indium- and tantalum-codoped HfO2, space group Pbcn (No. 60), cation-site fractions 3.12% In and 3.12% Ta, σ = 0, single SQS configuration, Hf30InTaO64 / DFT (r2SCAN) (remark: not checked against measurements) / relative energy with respect to the ferroelectric Pca2_1 phase 10.2 meV per formula unit